PET-OMAD-S (machine-learned potential) run on Be3Cd2Zn2S7 (R3m) finished: bulk modulus = 74 GPa
SevenNet-0+D3(BJ) (machine-learned potential) run on monoclinic CuCdI3 (C2/m, monoclinic) finished: bulk modulus = 23 GPa
hybrid DFT (HSE06) run on monoclinic Ti5Al2 (C2/m, monoclinic) finished: bulk modulus = 123 GPa
DFT (PBEsol) run on tetragonal ZrHf2Ru3 (P4/mmm, tetragonal) finished: bulk modulus = 208 GPa